Simulation summary

1. tungsten (W) (Im-3m), interstitial B diffusion, path: the lowest for long-range travel: RPBE (remark: the same calculation in PBEsol missed its lab check) lowest principal value of the saddle's elastic dipole less the ground state's orientation average (positive if it expands the crystal) -11.1 eV, middle principal value of the saddle's elastic dipole less the ground state's orientation average (positive if it expands the crystal) 8.4 eV, highest principal value of the saddle's elastic dipole less the ground state's orientation average (positive if it expands the crystal) 8.4 eV
2. CuAu-type InGaAs2, interstitial Ge diffusion, an ordered alloy, path: the lowest for long-range travel within one plane, charge +2: DFT (PBEsol) (remark: a rival form or path lies close; not checked against measurements) lowest principal value of the saddle's elastic dipole less the ground state's orientation average (positive if it expands the crystal) -4.1 eV, middle principal value of the saddle's elastic dipole less the ground state's orientation average (positive if it expands the crystal) -1.6 eV, highest principal value of the saddle's elastic dipole less the ground state's orientation average (positive if it expands the crystal) 7.0 eV
3. zinc-blende SiGe (F-43m), Ga migration by the interstitial mechanism, an ordered alloy, path: the lowest for long-range travel, charge +1: r2SCAN meta-GGA (remark: not checked against measurements) lowest principal value of the saddle's elastic dipole less the ground state's orientation average (positive if it expands the crystal) -7.6 eV, middle principal value of the saddle's elastic dipole less the ground state's orientation average (positive if it expands the crystal) 6.8 eV, highest principal value of the saddle's elastic dipole less the ground state's orientation average (positive if it expands the crystal) 6.8 eV
4. diamond-cubic germanium (Fd-3m), interstitial W diffusion, path: the lowest for long-range travel, charge 0: DFT (PBEsol) (remark: a change of spin could lower the barrier; a rival form or path lies close; the same calculation in r2SCAN missed its lab check) lowest principal value of the saddle's elastic dipole less the ground state's orientation average (positive if it expands the crystal) 4.5 eV, middle principal value of the saddle's elastic dipole less the ground state's orientation average (positive if it expands the crystal) 5.1 eV, highest principal value of the saddle's elastic dipole less the ground state's orientation average (positive if it expands the crystal) 14.3 eV
5. hafnium silicate (HfSiO4) (I4_1/amd), interstitial As diffusion, path: the lowest for long-range travel along one line, charge -1: DFT (PBEsol) (remark: a rival form or path lies close; not checked against measurements) lowest principal value of the saddle's elastic dipole less the ground state's orientation average (positive if it expands the crystal) -11.3 eV, middle principal value of the saddle's elastic dipole less the ground state's orientation average (positive if it expands the crystal) -2.2 eV, highest principal value of the saddle's elastic dipole less the ground state's orientation average (positive if it expands the crystal) 10.5 eV
6. θ-alumina (C2/m), interstitial Mg diffusion, path: the lowest for long-range travel along one line, charge +2: HSE06 hybrid DFT (remark: a rival form or path lies close; not checked against measurements) lowest principal value of the saddle's elastic dipole less the ground state's orientation average (positive if it expands the crystal) -2.5 eV, middle principal value of the saddle's elastic dipole less the ground state's orientation average (positive if it expands the crystal) 2.1 eV, highest principal value of the saddle's elastic dipole less the ground state's orientation average (positive if it expands the crystal) 5.5 eV
7. A-lanthanum oxide, diffusion of O-site N via O vacancies, path: the lowest for long-range travel within one plane, charge -1: DD-r2SCAN (remark: a rival form or path lies close; not checked against measurements) lowest principal value of the saddle's elastic dipole less the ground state's orientation average (positive if it expands the crystal) -0.2 eV, middle principal value of the saddle's elastic dipole less the ground state's orientation average (positive if it expands the crystal) 2.2 eV, highest principal value of the saddle's elastic dipole less the ground state's orientation average (positive if it expands the crystal) 3.9 eV
8. diamond cubic Si (Fd-3m), Al migration by the interstitial mechanism, path: the lowest for long-range travel, charge +1: HSE06 hybrid DFT (remark: a rival form or path lies close; the same calculation in r2SCAN missed its lab check) lowest principal value of the saddle's elastic dipole less the ground state's orientation average (positive if it expands the crystal) -2.9 eV, middle principal value of the saddle's elastic dipole less the ground state's orientation average (positive if it expands the crystal) -1.7 eV, highest principal value of the saddle's elastic dipole less the ground state's orientation average (positive if it expands the crystal) 7.5 eV
9. BN (F-43m), As migration by the vacancy mechanism, path: the lowest for long-range travel, on N's site, paired with a vacancy of N, charge +1: DFT (PBEsol) (remark: not checked against measurements) lowest principal value of the saddle's elastic dipole less the ground state's orientation average (positive if it expands the crystal) -8.3 eV, middle principal value of the saddle's elastic dipole less the ground state's orientation average (positive if it expands the crystal) -0.5 eV, highest principal value of the saddle's elastic dipole less the ground state's orientation average (positive if it expands the crystal) 34.9 eV
10. rutile GeO2 (P42/mnm), N migration by the interstitial mechanism, path: the lowest for long-range travel, charge -1: HSE06 hybrid DFT (remark: not checked against measurements) lowest principal value of the saddle's elastic dipole less the ground state's orientation average (positive if it expands the crystal) -8.8 eV, middle principal value of the saddle's elastic dipole less the ground state's orientation average (positive if it expands the crystal) -7.0 eV, highest principal value of the saddle's elastic dipole less the ground state's orientation average (positive if it expands the crystal) 10.6 eV
11. fcc iridium (Fm-3m), diffusion of Ir-site Ru via Ir vacancies, path: the lowest for long-range travel: r2SCAN meta-GGA (remark: a rival form or path lies close; the same calculation in PBEsol missed its lab check) lowest principal value of the saddle's elastic dipole less the ground state's orientation average (positive if it expands the crystal) 3.1 eV, middle principal value of the saddle's elastic dipole less the ground state's orientation average (positive if it expands the crystal) 5.7 eV, highest principal value of the saddle's elastic dipole less the ground state's orientation average (positive if it expands the crystal) 21.0 eV
12. theta-tantalum nitride (P-6m2), interstitial B diffusion, path: the lowest for long-range travel within one plane: r2SCAN meta-GGA (remark: a rival form or path lies close; not checked against measurements) lowest principal value of the saddle's elastic dipole less the ground state's orientation average (positive if it expands the crystal) -22.5 eV, middle principal value of the saddle's elastic dipole less the ground state's orientation average (positive if it expands the crystal) -3.2 eV, highest principal value of the saddle's elastic dipole less the ground state's orientation average (positive if it expands the crystal) 7.0 eV
13. zincblende indium phosphide, diffusion of In-site Ge via In vacancies, path: the lowest for long-range travel, charge -2: r2SCAN meta-GGA (remark: this method missed its lab check) lowest principal value of the saddle's elastic dipole less the ground state's orientation average (positive if it expands the crystal) -3.6 eV, middle principal value of the saddle's elastic dipole less the ground state's orientation average (positive if it expands the crystal) -1.7 eV, highest principal value of the saddle's elastic dipole less the ground state's orientation average (positive if it expands the crystal) 5.5 eV
14. face-centered cubic aluminum, diffusion of Al-site Mg via Al vacancies, path: the lowest for long-range travel: RPBE (remark: a rival form or path lies close; the same calculation in PBEsol missed its lab check) lowest principal value of the saddle's elastic dipole less the ground state's orientation average (positive if it expands the crystal) -0.1 eV, middle principal value of the saddle's elastic dipole less the ground state's orientation average (positive if it expands the crystal) 0.3 eV, highest principal value of the saddle's elastic dipole less the ground state's orientation average (positive if it expands the crystal) 4.6 eV
15. Rh (Fm-3m), Si migration by the vacancy mechanism, path: the lowest for long-range travel, on Rh's site, paired with a vacancy of Rh: r2SCAN meta-GGA (remark: the same calculation in PBEsol missed its lab check) lowest principal value of the saddle's elastic dipole less the ground state's orientation average (positive if it expands the crystal) 0.1 eV, middle principal value of the saddle's elastic dipole less the ground state's orientation average (positive if it expands the crystal) 3.2 eV, highest principal value of the saddle's elastic dipole less the ground state's orientation average (positive if it expands the crystal) 10.7 eV
16. monoclinic hafnium oxide, interstitial Fe diffusion, path: the lowest for long-range travel, charge +3: HSE06 hybrid DFT (remark: a change of spin could lower the barrier; a rival form or path lies close; the supercell may bias an open shell's anisotropy; not checked against measurements) lowest principal value of the saddle's elastic dipole less the ground state's orientation average (positive if it expands the crystal) 0.8 eV, middle principal value of the saddle's elastic dipole less the ground state's orientation average (positive if it expands the crystal) 8.9 eV, highest principal value of the saddle's elastic dipole less the ground state's orientation average (positive if it expands the crystal) 20.1 eV
17. 4H-silicon carbide (P6_3mc), diffusion of Si-site S via Si vacancies, path: the lowest for long-range travel within one plane, charge -2: HSE06 hybrid DFT (remark: a rival form or path lies close; not checked against measurements) lowest principal value of the saddle's elastic dipole less the ground state's orientation average (positive if it expands the crystal) -7.1 eV, middle principal value of the saddle's elastic dipole less the ground state's orientation average (positive if it expands the crystal) -4.5 eV, highest principal value of the saddle's elastic dipole less the ground state's orientation average (positive if it expands the crystal) 15.7 eV
18. wurtzite aluminum nitride, diffusion of Al-site Sc via Al vacancies, path: the lowest for long-range travel within one plane, charge -3: r2SCAN meta-GGA (remark: a rival form or path lies close; not checked against measurements) lowest principal value of the saddle's elastic dipole less the ground state's orientation average (positive if it expands the crystal) -14.6 eV, middle principal value of the saddle's elastic dipole less the ground state's orientation average (positive if it expands the crystal) 0.7 eV, highest principal value of the saddle's elastic dipole less the ground state's orientation average (positive if it expands the crystal) 8.9 eV
19. carbon (C) (Fd-3m), interstitial Ag diffusion, path: the lowest for long-range travel, charge +1: r2SCAN meta-GGA (remark: this method missed its lab check) lowest principal value of the saddle's elastic dipole less the ground state's orientation average (positive if it expands the crystal) -34.7 eV, middle principal value of the saddle's elastic dipole less the ground state's orientation average (positive if it expands the crystal) -0.7 eV, highest principal value of the saddle's elastic dipole less the ground state's orientation average (positive if it expands the crystal) 36.0 eV
20. wurtzite GaN (P63mc), P migration by the vacancy mechanism, path: the lowest for long-range travel, on N's site, paired with a vacancy of N, charge +1: DD-r2SCAN (remark: a rival form or path lies close; not checked against measurements) lowest principal value of the saddle's elastic dipole less the ground state's orientation average (positive if it expands the crystal) -3.9 eV, middle principal value of the saddle's elastic dipole less the ground state's orientation average (positive if it expands the crystal) 0.0 eV, highest principal value of the saddle's elastic dipole less the ground state's orientation average (positive if it expands the crystal) 14.4 eV
21. MnP-type NiSi (Pnma), Cr migration by the vacancy mechanism, path: the lowest for long-range travel along one line, on Ni's site, paired with a vacancy of Ni: DFT (PBEsol) (remark: a rival form or path lies close; not checked against measurements) lowest principal value of the saddle's elastic dipole less the ground state's orientation average (positive if it expands the crystal) -5.2 eV, middle principal value of the saddle's elastic dipole less the ground state's orientation average (positive if it expands the crystal) 1.0 eV, highest principal value of the saddle's elastic dipole less the ground state's orientation average (positive if it expands the crystal) 16.8 eV
22. rocksalt titanium nitride (Fm-3m), diffusion of N-site O via N vacancies, path: the lowest for long-range travel: DFT (PBEsol) (remark: a rival form or path lies close; not checked against measurements) lowest principal value of the saddle's elastic dipole less the ground state's orientation average (positive if it expands the crystal) 5.5 eV, middle principal value of the saddle's elastic dipole less the ground state's orientation average (positive if it expands the crystal) 8.0 eV, highest principal value of the saddle's elastic dipole less the ground state's orientation average (positive if it expands the crystal) 19.9 eV
23. hcp ruthenium (P6_3/mmc), diffusion of Ru-site vanadium via Ru vacancies, path: the lowest for long-range travel: DFT (PBEsol) (remark: a rival form or path lies close; this method missed its lab check) lowest principal value of the saddle's elastic dipole less the ground state's orientation average (positive if it expands the crystal) -0.1 eV, middle principal value of the saddle's elastic dipole less the ground state's orientation average (positive if it expands the crystal) 1.0 eV, highest principal value of the saddle's elastic dipole less the ground state's orientation average (positive if it expands the crystal) 11.7 eV
24. zinc-blende GaP (F-43m), F migration by the interstitial mechanism, path: the lowest for long-range travel, charge -1: r2SCAN meta-GGA (remark: not checked against measurements) lowest principal value of the saddle's elastic dipole less the ground state's orientation average (positive if it expands the crystal) -6.3 eV, middle principal value of the saddle's elastic dipole less the ground state's orientation average (positive if it expands the crystal) 3.3 eV, highest principal value of the saddle's elastic dipole less the ground state's orientation average (positive if it expands the crystal) 3.3 eV
25. molybdenum (Mo) (Im-3m), diffusion of Mo-site Ag via Mo vacancies, path: the lowest for long-range travel: r2SCAN meta-GGA (remark: the same calculation in PBEsol missed its lab check) lowest principal value of the saddle's elastic dipole less the ground state's orientation average (positive if it expands the crystal) -3.1 eV, middle principal value of the saddle's elastic dipole less the ground state's orientation average (positive if it expands the crystal) 0.9 eV, highest principal value of the saddle's elastic dipole less the ground state's orientation average (positive if it expands the crystal) 4.2 eV
26. anatase titanium dioxide (I4_1/amd), interstitial F diffusion, path: the lowest for long-range travel within one plane, charge +1: DFT (PBEsol) (remark: a rival form or path lies close; not checked against measurements) lowest principal value of the saddle's elastic dipole less the ground state's orientation average (positive if it expands the crystal) -0.2 eV, middle principal value of the saddle's elastic dipole less the ground state's orientation average (positive if it expands the crystal) 0.6 eV, highest principal value of the saddle's elastic dipole less the ground state's orientation average (positive if it expands the crystal) 2.1 eV
27. bixbyite yttrium oxide, diffusion of Y-site B via Y vacancies, path: the lowest for long-range travel, charge -3: HSE06 hybrid DFT (remark: a rival form or path lies close; not checked against measurements) lowest principal value of the saddle's elastic dipole less the ground state's orientation average (positive if it expands the crystal) -11.4 eV, middle principal value of the saddle's elastic dipole less the ground state's orientation average (positive if it expands the crystal) 3.1 eV, highest principal value of the saddle's elastic dipole less the ground state's orientation average (positive if it expands the crystal) 20.8 eV
28. fluorite-type cobalt disilicide, diffusion of Co-site Mo via Co vacancies, path: the lowest for long-range travel: RPBE (remark: not checked against measurements) lowest principal value of the saddle's elastic dipole less the ground state's orientation average (positive if it expands the crystal) -1.0 eV, middle principal value of the saddle's elastic dipole less the ground state's orientation average (positive if it expands the crystal) 7.1 eV, highest principal value of the saddle's elastic dipole less the ground state's orientation average (positive if it expands the crystal) 11.6 eV
29. zincblende gallium arsenide, diffusion of Ga-site Ti via Ga vacancies, path: the lowest for long-range travel, charge -2: DFT (PBEsol) (remark: a rival form or path lies close; the same calculation in r2SCAN missed its lab check) lowest principal value of the saddle's elastic dipole less the ground state's orientation average (positive if it expands the crystal) -1.5 eV, middle principal value of the saddle's elastic dipole less the ground state's orientation average (positive if it expands the crystal) 0.0 eV, highest principal value of the saddle's elastic dipole less the ground state's orientation average (positive if it expands the crystal) 5.1 eV
30. Nb (Im-3m), F migration by the interstitial mechanism, path: the lowest for long-range travel: r2SCAN meta-GGA (remark: an unconfirmed saddle; the same calculation in PBEsol missed its lab check) lowest principal value of the saddle's elastic dipole less the ground state's orientation average (positive if it expands the crystal) 0.4 eV, middle principal value of the saddle's elastic dipole less the ground state's orientation average (positive if it expands the crystal) 3.4 eV, highest principal value of the saddle's elastic dipole less the ground state's orientation average (positive if it expands the crystal) 3.4 eV
31. zinc-blende ZnS (F-43m), H migration by the interstitial mechanism, path: the lowest for long-range travel, charge +1: DFT (PBEsol) (remark: not checked against measurements) lowest principal value of the saddle's elastic dipole less the ground state's orientation average (positive if it expands the crystal) -6.5 eV, middle principal value of the saddle's elastic dipole less the ground state's orientation average (positive if it expands the crystal) -1.0 eV, highest principal value of the saddle's elastic dipole less the ground state's orientation average (positive if it expands the crystal) -0.7 eV
32. rhombohedral lanthanum aluminate, interstitial H diffusion, path: the lowest for long-range travel, charge +1: r2SCAN meta-GGA (remark: rough, as the host's stress is far from linear; a rival form or path lies close; an unconfirmed saddle; not checked against measurements) lowest principal value of the saddle's elastic dipole less the ground state's orientation average (positive if it expands the crystal) -4.5 eV, middle principal value of the saddle's elastic dipole less the ground state's orientation average (positive if it expands the crystal) 1.0 eV, highest principal value of the saddle's elastic dipole less the ground state's orientation average (positive if it expands the crystal) 6.1 eV